DFT results

alpha-HgI2 (space group P42/nmc) | r²SCAN+rVV10 | valence-band separation Ev1 − Ev2: 0.00 eV
CoIn2TeO8 (space group Cmmm, #65) | HSE06 | largest unsigned sphere-projected magnetic moment among cobalt sites: 2.40 μ_B
Ag2Au2Zn3 (space group C2/m) | r2SCAN | real part of the dielectric constant at a wavelength of 633 nm: -18 | imaginary part of the dielectric function at 633 nm: 13
Sr3H5At (space group Cmcm, #63) | r2SCAN | calculated energy band gap: 2.86 eV
Mg5VO6 (space group C2/m, #12) | r²SCAN+U shifted to the HSE06 gap | n(0): 1.78 | ε∞: 3.16 | refractive index at 589 nm: 1.80 | long-wavelength birefringence: 0.002 | birefringence Δn at 589 nm: 0.002 | Abbe coefficient: 53
double perovskite Sr2ScOsO6 | r2SCAN | magnetic moment: 0.00 μ_B/atom
LiTl2AgTe2 (space group Ibam, #72) | HSE06 | calculated energy band gap: 1.11 eV
Cu3NiBr8 (space group C2/m, #12) | r²SCAN+U+rVV10 | hole density-of-states effective mass: 3.9 m_0 | effective density of states at the valence band edge at 300 K: 1.9e+20 cm^-3 | E(VB) − E(VB−1) in the spin channel of the valence-band maximum: 0.07 eV
BaGa2Al2 (space group I4/mmm, #139) | r2SCAN | real part of the dielectric constant at a wavelength of 633 nm: 7.8 | imaginary part of the dielectric function at 633 nm: 32
LaCuSnTeSe2 (space group Cmcm, #63) | r²SCAN+rVV10 | average Bader volume per La atom: 22.0 Å³ | average Bader volume per Cu atom: 15.1 Å³ | average Bader volume per Sn atom: 24.9 Å³ | average Bader volume per Te atom: 37.6 Å³ | average Bader volume per Se atom: 32.7 Å³
As2Se3 (space group P-1, #2) | r²SCAN+rVV10 | pressure coefficient of the band gap dE_g/dP: -174 meV/GPa | calculated band gap volume deformation potential: 2.71 eV | calculated direct band gap deformation potential ∂Eg,dir/∂ln V: 2.40 eV | incompressibility K: 15.5 GPa; vs observed: As2Se3 (amorphous): bulk modulus 14.038 GPa (298 K, isothermal, ultrasonic interferometry); As2Se3 (phase not stated): pressure slope of the gap -140 meV/GPa (single crystal, 274 K, shift of optical absorption edge)
C6H13NO3 (space group P-1, #2) | r²SCAN+rVV10 | elastic tensor component C24: -1.4 GPa | elastic tensor component C25: 1.5 GPa | elastic tensor component C26: -1.1 GPa | elastic tensor component C34: -1.7 GPa | elastic tensor component C35: -0.2 GPa | elastic tensor component C36: -0.4 GPa